Computed values

amorphous oxide with a metal composition of In:Ga:Zn = 10:1:1, O atom (bonded to 4 In; 2.63 Å from the defect) at an O vacancy (charge +2; the missing O was bonded to 4 In; nearest metals In at 2.3 Å, In at 2.4 Å, In at 2.4 Å, In at 2.8 Å and In at 3.4 Å)
functional: r2SCAN meta-GGA
remark: not checked against measurements; a learned potential made the glass; without the cell's charged background, about 0.2 eV higher per unit of positive charge; with the core hole its sign may differ
O 1s binding energy shift in the initial-state approximation, relative to the O mean in the pristine film: 0.63 eV
initial-state O 1s core-level shift (CLS) from the same atom's binding energy in the pristine structure: 0.35 eV

amorphous In-Ga oxide (In:Ga = 1:5), O atom (bonded to 1 In and 3 Ga; 2.52 Å from the defect) at an O vacancy (charge +2; the missing O was bonded to 2 In and 2 Ga; nearest metals Ga at 2.0 Å, In at 2.4 Å, In at 3.0 Å, Ga at 3.1 Å and In at 3.3 Å)
functional: r2SCAN meta-GGA
remark: not checked against measurements; a learned potential made the glass; includes a lasting rearrangement of the glass; without the cell's charged background, about 0.2 eV higher per unit of positive charge; with the core hole its sign may differ
O 1s binding energy shift in the initial-state approximation, relative to the O mean in the pristine film: 0.21 eV
initial-state O 1s core-level shift (CLS) from the same atom's binding energy in the pristine structure: 0.57 eV

amorphous In-Ga-Zn oxide (In:Ga:Zn = 5:1:6), O atom (bonded to 2 In and 1 Ga; 3.01 Å from the defect) at an O vacancy holding two H (charge 0; as two H on metals; the missing O was bonded to 1 In, 1 Ga and 1 Zn; nearest metals Zn at 1.9 Å, Ga at 1.9 Å, In at 2.3 Å, Zn at 3.4 Å and Zn at 3.5 Å)
functional: r2SCAN meta-GGA
remark: not checked against measurements; a learned potential made the glass; with the core hole its sign may differ
O 1s binding energy shift in the initial-state approximation, relative to the O mean in the pristine film: -0.23 eV
initial-state O 1s core-level shift (CLS) from the same atom's binding energy in the pristine structure: -0.12 eV

amorphous phase of InGaZnO<sub>4</sub> (3 K/ps quench), O vacancy holding one H (charge -1; with two electrons trapped on metals)
functional: r2SCAN meta-GGA
remark: not checked against measurements; a learned potential made the glass; without the cell's charged background, about 0.2 eV higher per unit of positive charge; with the core hole its sign may differ; some sites may ionize in a larger cell; some sites include a lasting rearrangement of the glass; most sites are probably less stable than at charge +1
initial-state O 1s ⟨E<sub>B</sub>(with defect) − E<sub>B</sub>(without defect)⟩ over the same O atoms within 4 Å of the defect (average of 19 sites): -0.10 eV
initial-state O 1s binding energy shift (averaged over O atoms within 4 Å of the defect, relative to the same atoms in the defect-free structure, minimum of 19 sites): -0.21 eV
O 1s core-level shift ΔE<sub>B</sub> in the initial-state approximation, averaged over all O within 4 Å of the defect and referenced to those atoms without the defect (highest value among 19 sites): 0.09 eV

amorphous In2O3, O atom (bonded to 3 In; 1.66 Å from the defect) at interstitial H (charge -1; as a hydroxyl; nearest metals In at 2.6 Å, In at 2.7 Å, In at 2.8 Å, In at 2.9 Å and In at 2.9 Å)
functional: r2SCAN meta-GGA
remark: not checked against measurements; a learned potential made the glass; it may ionize in a larger cell; metals trap two of the electrons, and in HSE06 such forms are almost never as stable as charge +1; includes a lasting rearrangement of the glass; without the cell's charged background, about 0.2 eV higher per unit of positive charge; with the core hole its sign may differ
O 1s binding energy shift in the initial-state approximation, relative to the O mean in the pristine film: 0.22 eV
initial-state O 1s core-level shift (CLS) from the same atom's binding energy in the pristine structure: 0.53 eV

amorphous In-Ga-Zn oxide (In:Ga:Zn = 4:2:3), O atom (bonded to 2 In, 1 Ga and 1 Zn; 2.61 Å from the defect) at an O vacancy holding one H (charge -1; as H on metal; the missing O was bonded to 1 In, 1 Ga and 1 Zn; nearest metals Ga at 1.4 Å, In at 1.8 Å, Zn at 2.2 Å, In at 3.2 Å and Zn at 3.3 Å)
functional: r2SCAN meta-GGA
remark: not checked against measurements; a learned potential made the glass; it may ionize in a larger cell; metals trap two of the electrons, and in HSE06 such forms are almost never as stable as charge +1; without the cell's charged background, about 0.2 eV higher per unit of positive charge; with the core hole its sign may differ
O 1s binding energy shift in the initial-state approximation, relative to the O mean in the pristine film: 0.24 eV
initial-state O 1s core-level shift (CLS) from the same atom's binding energy in the pristine structure: -0.27 eV

amorphous oxide with a metal composition of In:Ga:Zn = 1:2:1, O atom (bonded to 1 In and 2 Ga; 3.50 Å from the defect) at interstitial H (charge -1; as a hydroxyl; nearest metals Zn at 2.5 Å, Zn at 2.5 Å, Zn at 2.5 Å, Ga at 3.2 Å and Ga at 3.2 Å)
functional: r2SCAN meta-GGA
remark: not checked against measurements; a learned potential made the glass; metals trap two of the electrons, and in HSE06 such forms are almost never as stable as charge +1; includes a lasting rearrangement of the glass; without the cell's charged background, about 0.2 eV higher per unit of positive charge; with the core hole its sign may differ
O 1s binding energy shift in the initial-state approximation, relative to the O mean in the pristine film: 0.12 eV
initial-state O 1s core-level shift (CLS) from the same atom's binding energy in the pristine structure: 0.01 eV

amorphous oxide with a metal composition of In:Ga:Zn = 2:1:1, O atom (bonded to 2 In and 1 Ga; 3.01 Å from the defect) at an O vacancy (charge 0; the missing O was bonded to 2 In and 2 Zn; nearest metals Zn at 1.6 Å, Zn at 1.9 Å, In at 2.1 Å, In at 2.5 Å and Ga at 3.4 Å)
functional: r2SCAN meta-GGA
remark: not checked against measurements; a learned potential made the glass; with the core hole its sign may differ
O 1s binding energy shift in the initial-state approximation, relative to the O mean in the pristine film: -0.17 eV
initial-state O 1s core-level shift (CLS) from the same atom's binding energy in the pristine structure: 0.07 eV

amorphous oxide with a metal composition of In:Ga:Zn = 3:1:1, O atom (bonded to 4 In; 3.29 Å from the defect) at an O vacancy (charge 0; the missing O was bonded to 2 In and 1 Zn; nearest metals In at 1.3 Å, In at 2.2 Å, Zn at 2.8 Å, Ga at 3.2 Å and In at 3.5 Å)
functional: r2SCAN meta-GGA
remark: not checked against measurements; a learned potential made the glass; includes a lasting rearrangement of the glass; with the core hole its sign may differ
O 1s binding energy shift in the initial-state approximation, relative to the O mean in the pristine film: 0.13 eV
initial-state O 1s core-level shift (CLS) from the same atom's binding energy in the pristine structure: -0.01 eV

amorphous In-Zn oxide (In:Zn = 1:5), O atom (bonded to 3 In and 1 Zn; 2.73 Å from the defect) at an O vacancy (charge 0; the missing O was bonded to 3 In and 2 Zn; nearest metals In at 1.5 Å, Zn at 2.2 Å, Zn at 2.3 Å, In at 2.6 Å and In at 2.6 Å)
functional: r2SCAN meta-GGA
remark: not checked against measurements; a learned potential made the glass; with the core hole its sign may differ
O 1s binding energy shift in the initial-state approximation, relative to the O mean in the pristine film: 0.35 eV
initial-state O 1s core-level shift (CLS) from the same atom's binding energy in the pristine structure: 0.46 eV

non-crystalline In-Ga oxide of metal composition In:Ga = 1:1, O atom (bonded to 2 In and 1 Ga; 3.52 Å from the defect) at an O vacancy holding one H (charge -1; as H on metal; the missing O was bonded to 3 In; nearest metals In at 1.7 Å, In at 1.9 Å, In at 2.4 Å, Ga at 3.4 Å and In at 3.4 Å)
functional: r2SCAN meta-GGA
remark: not checked against measurements; a learned potential made the glass; metals trap two of the electrons, and in HSE06 such forms are almost never as stable as charge +1; without the cell's charged background, about 0.2 eV higher per unit of positive charge; with the core hole its sign may differ
O 1s binding energy shift in the initial-state approximation, relative to the O mean in the pristine film: -0.58 eV
initial-state O 1s core-level shift (CLS) from the same atom's binding energy in the pristine structure: -0.13 eV

non-crystalline In-Zn oxide of metal composition In:Zn = 1:2, O atom (bonded to 2 In and 2 Zn; 3.92 Å from the defect) at an O vacancy holding one H (charge +1; as H on metal; the missing O was bonded to 2 In and 2 Zn; nearest metals Zn at 2.0 Å, Zn at 2.1 Å, In at 2.1 Å, In at 2.4 Å and Zn at 3.4 Å)
functional: r2SCAN meta-GGA
remark: not checked against measurements; a learned potential made the glass; without the cell's charged background, about 0.2 eV higher per unit of positive charge; with the core hole its sign may differ
O 1s binding energy shift in the initial-state approximation, relative to the O mean in the pristine film: 0.30 eV
initial-state O 1s core-level shift (CLS) from the same atom's binding energy in the pristine structure: 0.06 eV

amorphous In-Ga-Zn oxide (In:Ga:Zn = 2:1:2), O atom (bonded to 1 In and 3 Zn; 2.98 Å from the defect) at an O vacancy (charge 0; the missing O was bonded to 1 In, 1 Ga and 2 Zn; nearest metals Zn at 1.5 Å, Ga at 1.7 Å, In at 1.9 Å, Zn at 2.6 Å and Zn at 3.6 Å)
functional: r2SCAN meta-GGA
remark: not checked against measurements; a learned potential made the glass; with the core hole its sign may differ
O 1s binding energy shift in the initial-state approximation, relative to the O mean in the pristine film: -0.30 eV
initial-state O 1s core-level shift (CLS) from the same atom's binding energy in the pristine structure: -0.01 eV

amorphous oxide with a metal composition of In:Ga:Zn = 5:1:3, O atom (bonded to 1 In, 1 Ga and 1 Zn; 1.89 Å from the defect) at an O vacancy holding two H (charge +2; as one H on metal and a hydroxyl; the missing O was bonded to 3 In and 1 Ga; nearest metals Ga at 1.8 Å, In at 2.3 Å, In at 2.3 Å, In at 2.3 Å and In at 3.5 Å)
functional: r2SCAN meta-GGA
remark: not checked against measurements; a learned potential made the glass; without the cell's charged background, about 0.2 eV higher per unit of positive charge; with the core hole its sign may differ
O 1s binding energy shift in the initial-state approximation, relative to the O mean in the pristine film: 0.62 eV
initial-state O 1s core-level shift (CLS) from the same atom's binding energy in the pristine structure: 0.16 eV

amorphous Ga<sub>2</sub>O<sub>3</sub> (a-Ga<sub>2</sub>O<sub>3</sub>), O atom (neighbours Ga at 1.76 Å (which has 4 O), Ga at 1.81 Å (4 O); 2.56 Å from the defect) at an O vacancy holding one H (charge -1; as H on metal; the missing O was bonded to 3 Ga; nearest metals Ga at 1.5 Å, Ga at 1.7 Å, Ga at 2.2 Å, Ga at 2.9 Å and Ga at 3.4 Å)
functional: r2SCAN meta-GGA
remark: not checked against measurements; a learned potential made the glass; metals trap two of the electrons, and in HSE06 such forms are almost never as stable as charge +1; includes a lasting rearrangement of the glass; without the cell's charged background, about 0.2 eV higher per unit of positive charge; with the core hole its sign may differ
O 1s binding energy shift in the initial-state approximation, relative to the O mean in the pristine film: -0.83 eV
initial-state O 1s core-level shift (CLS) from the same atom's binding energy in the pristine structure: -0.69 eV

amorphous oxide with a metal composition of In:Ga:Zn = 2:1:3, O atom (bonded to 2 In and 2 Zn; 2.92 Å from the defect) at an O vacancy (charge 0; the missing O was bonded to 2 In and 2 Zn; nearest metals Zn at 1.6 Å, In at 1.7 Å, In at 2.4 Å, Zn at 2.4 Å and Zn at 3.7 Å)
functional: r2SCAN meta-GGA
remark: not checked against measurements; a learned potential made the glass; with the core hole its sign may differ
O 1s binding energy shift in the initial-state approximation, relative to the O mean in the pristine film: 0.10 eV
initial-state O 1s core-level shift (CLS) from the same atom's binding energy in the pristine structure: 0.16 eV

non-crystalline In-Zn oxide of metal composition In:Zn = 2:1, O atom (bonded to 2 In and 1 Zn; to 2 In and 2 Zn without the defect; 2.07 Å from the defect) at interstitial H (charge +1; as a hydroxyl; nearest metals In at 2.6 Å, In at 2.6 Å, Zn at 2.7 Å, Zn at 2.8 Å and Zn at 3.0 Å)
functional: r2SCAN meta-GGA
remark: not checked against measurements; a learned potential made the glass; includes a lasting rearrangement of the glass; without the cell's charged background, about 0.2 eV higher per unit of positive charge; with the core hole its sign may differ
O 1s binding energy shift in the initial-state approximation, relative to the O mean in the pristine film: -0.14 eV
initial-state O 1s core-level shift (CLS) from the same atom's binding energy in the pristine structure: -0.27 eV

non-crystalline Ga-Zn oxide of metal composition Ga:Zn = 5:1, O atom (bonded to 3 Ga; to 4 Ga without the defect; 2.73 Å from the defect) at an O vacancy (charge +2; the missing O was bonded to 3 Ga and 1 Zn; nearest metals Ga at 2.1 Å, Ga at 2.3 Å, Ga at 2.8 Å, Zn at 2.9 Å and Ga at 3.1 Å)
functional: r2SCAN meta-GGA
remark: not checked against measurements; a learned potential made the glass; includes a lasting rearrangement of the glass; without the cell's charged background, about 0.2 eV higher per unit of positive charge; with the core hole its sign may differ
O 1s binding energy shift in the initial-state approximation, relative to the O mean in the pristine film: 0.67 eV
initial-state O 1s core-level shift (CLS) from the same atom's binding energy in the pristine structure: 0.29 eV

non-crystalline Ga-Zn oxide of metal composition Ga:Zn = 1:2, O atom (bonded to 1 Ga and 2 Zn; 2.81 Å from the defect) at interstitial H (charge -1; as H on metal; nearest metals Zn at 1.7 Å, Zn at 1.7 Å, Zn at 2.6 Å, Ga at 2.6 Å and Zn at 3.4 Å)
functional: r2SCAN meta-GGA
remark: not checked against measurements; a learned potential made the glass; usually not the lowest form at this charge; without the cell's charged background, about 0.2 eV higher per unit of positive charge; with the core hole its sign may differ
O 1s binding energy shift in the initial-state approximation, relative to the O mean in the pristine film: -0.24 eV
initial-state O 1s core-level shift (CLS) from the same atom's binding energy in the pristine structure: -0.19 eV

amorphous oxide with a metal composition of In:Ga:Zn = 4:1:1, O atom (bonded to 2 In and 2 Zn; 2.66 Å from the defect) at interstitial H (charge +1; as a hydroxyl; nearest metals Zn at 2.4 Å, In at 2.5 Å, In at 2.6 Å, In at 2.7 Å and In at 2.7 Å)
functional: r2SCAN meta-GGA
remark: not checked against measurements; a learned potential made the glass; without the cell's charged background, about 0.2 eV higher per unit of positive charge; with the core hole its sign may differ
O 1s binding energy shift in the initial-state approximation, relative to the O mean in the pristine film: -0.51 eV
initial-state O 1s core-level shift (CLS) from the same atom's binding energy in the pristine structure: -0.07 eV

amorphous oxide with a metal composition of In:Ga:Zn = 1:1:4, O atom (of a hydroxyl; neighbours Zn at 1.98 Å (which has 5 O), Zn at 1.99 Å (4 O); H at 0.973 Å; 0.97 Å from the defect) at interstitial H (charge -1; as a hydroxyl; nearest metals Zn at 2.2 Å, Zn at 2.4 Å, Zn at 2.4 Å, Ga at 2.6 Å and In at 2.9 Å)
functional: r2SCAN meta-GGA
remark: not checked against measurements; a learned potential made the glass; it may ionize in a larger cell; metals trap two of the electrons, and in HSE06 such forms are almost never as stable as charge +1; without the cell's charged background, about 0.2 eV higher per unit of positive charge; with the core hole its sign may differ
O 1s binding energy shift in the initial-state approximation, relative to the O mean in the pristine film: 0.43 eV
initial-state O 1s core-level shift (CLS) from the same atom's binding energy in the pristine structure: 0.14 eV

non-crystalline Ga-Zn oxide of metal composition Ga:Zn = 2:1, O atom (bonded to 2 Ga and 1 Zn; 3.42 Å from the defect) at interstitial H (charge -1; as H on metal; nearest metals Ga at 1.7 Å, Ga at 1.8 Å, Ga at 3.2 Å, Ga at 3.3 Å and Ga at 3.6 Å)
functional: r2SCAN meta-GGA
remark: not checked against measurements; a learned potential made the glass; usually not the lowest form at this charge; includes a lasting rearrangement of the glass; without the cell's charged background, about 0.2 eV higher per unit of positive charge; with the core hole its sign may differ
O 1s binding energy shift in the initial-state approximation, relative to the O mean in the pristine film: -0.07 eV
initial-state O 1s core-level shift (CLS) from the same atom's binding energy in the pristine structure: -0.12 eV

amorphous In-Ga oxide (In:Ga = 1:2), O atom (bonded to 2 In and 1 Ga; 1.99 Å from the defect) at an O vacancy (charge +2; the missing O was bonded to 4 In; nearest metals In at 2.0 Å, In at 2.2 Å, In at 2.5 Å, Ga at 3.2 Å and In at 3.5 Å)
functional: r2SCAN meta-GGA
remark: not checked against measurements; a learned potential made the glass; includes a lasting rearrangement of the glass; without the cell's charged background, about 0.2 eV higher per unit of positive charge; with the core hole its sign may differ
O 1s binding energy shift in the initial-state approximation, relative to the O mean in the pristine film: -0.30 eV
initial-state O 1s core-level shift (CLS) from the same atom's binding energy in the pristine structure: 0.08 eV

amorphous In-Ga-Zn oxide (In:Ga:Zn = 1:4:1), O atom (bonded to 2 In and 2 Ga; 2.56 Å from the defect) at an O vacancy holding one H (charge +1; as H on metal; the missing O was bonded to 1 In and 2 Ga; nearest metals Ga at 1.9 Å, In at 2.5 Å, Ga at 2.9 Å, Ga at 2.9 Å and Ga at 3.3 Å)
functional: r2SCAN meta-GGA
remark: not checked against measurements; a learned potential made the glass; without the cell's charged background, about 0.2 eV higher per unit of positive charge; with the core hole its sign may differ
O 1s binding energy shift in the initial-state approximation, relative to the O mean in the pristine film: -0.10 eV
initial-state O 1s core-level shift (CLS) from the same atom's binding energy in the pristine structure: 0.15 eV

non-crystalline In-Ga oxide of metal composition In:Ga = 3:1, O atom (bonded to 3 In and 1 Ga; 3.35 Å from the defect) at an O vacancy holding one H (charge -1; as H on metal; the missing O was bonded to 2 In and 1 Ga; nearest metals In at 2.0 Å, In at 2.0 Å, In at 3.4 Å, In at 3.4 Å and In at 3.5 Å)
functional: r2SCAN meta-GGA
remark: not checked against measurements; a learned potential made the glass; metals trap two of the electrons, and in HSE06 such forms are almost never as stable as charge +1; without the cell's charged background, about 0.2 eV higher per unit of positive charge; with the core hole its sign may differ
O 1s binding energy shift in the initial-state approximation, relative to the O mean in the pristine film: -0.29 eV
initial-state O 1s core-level shift (CLS) from the same atom's binding energy in the pristine structure: -0.01 eV